DFT results

Task: estimate the WC result for a (001) slab of tetragonal MoSi₂ (11.8 Å film).
Answer: work function φ 4.49 eV
In experiments on MoSi2 (I4/mmm), the work function is 4.5 eV (approximate mid-value of reported values).

Q: What does PBE give for Ti incorporated on the In sublattice in InSi₂TaO₈ (I-4m2, #119) (1 in 4)?
A: The substitution energy E_sub is -2.87 eV.

Task: estimate the PBE result for AlInGaTe₂S₂ (Pm, #6).
Answer: ΔHf -0.40 eV/atom

Q: What does PBE give for Fe substituting for Ti in cubic SrTiO3 (Pm-3m) (1 in 8) (remark: doubtful)?
A: The computed widest band gap in the vicinity of the Fermi level is 0.417 eV.
Experiment gives undoped SrTiO3 (Pm-3m) a band gap of 3.2 eV (bulk).